Simulation summary

Bi₂MnSe₄ in I4₁/amd, neutral Se-site vacancy, 28-atom cell, from the pure elements; HSE06 hybrid DFT (remark: doubtful: it includes the strain energy of another functional's geometry); energy of formation 1.76 eV